Computed values

Crystal; Symmetry; System; Functional; Remark; Result
Sc4Co; I4/m; -; HSE06; -; calculated bandgap 0.0 eV
tetragonal TaRuPd2; P4/mmm, no. 123; Nb_Ta, 1 of 8 replaced; r²SCAN; -; ΔE_sub 0.2 eV
(100) tetragonal TaMnPt2 surface; I4/mmm, no. 139; 3.9 Å thick layer; r²SCAN; doubtful; density of electronic states g(E) within roughly 0.2 eV on either side of the Fermi level 0.666 states/eV per atom
trigonal silicon monophosphide (SiP); P-3m1, no. 164; neutral V_Si, 36-atom supercell, P-rich conditions; HSE06+D3(BJ); doubtful: it includes the strain energy of another functional's geometry; ΔEf 3.1 eV
KCrOsO6; P312; (11-20) surface, 5.1 Å film; LDA; not the ground state; net spin moment 0.1 μB per atom
tetragonal La2Ag4ZnGa3; P-4m2, no. 115; neutral V_La, 30-atom cell, μi = μi(pure element); SevenNet-0 (machine-learned potential); -; ΔEf 3.0 eV
(010) monoclinic ZrTi2Nb6 surface; C2/m, no. 12; 9.2 Å thick layer; PBEsol; -; density of electronic states g(E) within roughly 0.2 eV on either side of the Fermi level 1.440 states/eV per atom
(110) chalcopyrite zinc tin nitride surface; -; 8.4 Å thick layer; HSE12; -; electron affinity 4.5 eV
orthorhombic YNiIn2; Cmcm, no. 63; Co_Ni, 1 of 8 replaced; r²SCAN; -; density of electronic states g(E) within roughly 0.4 eV on either side of the Fermi level 0.480 states/eV per atom
(10-10) trigonal Ba3MnSb2O6 surface; P-3m1, no. 164; 5.0 Å thick layer; r²SCAN; -; net spin moment 0.2 μB per atom
monoclinic ordered In0.125Ga0.875As; Pm, no. 6; -; r²SCAN; -; "calculated maximum gap around the Fermi energy 0.658 eV; calculated E_gap (HOMO-LUMO) 0.658 eV"
hexagonal dimagnesium silicide (Mg2Si); P-62m, no. 189; -; optB88-vdW; -; density of electronic states g(E) within roughly 0.4 eV on either side of the Fermi level 0.236 states/eV per atom
trigonal tantalum diboride (TaB2); P-3m1, no. 164; Ga_Ta, 1 of 18 replaced; MACE-MPA-0 (machine-learned potential); -; ΔE_sub 3.8 eV
RhCu3Al6; P3m1; Ga substituting for Al (site 1 of 6), 1 in 18; LDA; doubtful: it includes the strain energy of another functional's geometry; ΔE_sub 0.2 eV
UO2F2; R-3m; sheet, 1 layer; HSE06+D3(BJ); -; electron affinity 5.3 eV
monoclinic NaTi7Al4N4; Pm, no. 6; near configuration; PET-OMAD-S (machine-learned potential); -; defect–defect interaction energy (negative if attractive) -0.126 eV